First-principles data

According to revPBE, monoclinic SnCu2Ag (010) (P2_1/m) (8.9 Å thick film) has a surface energy of 0.77 J/m2.